DFT results

- HfNbMo$_2$ [#10]: r2SCAN V/N 17 Å^3/atom
- HfTa3C4 [Pm-3m]: AM05 V/N 11 Å^3/atom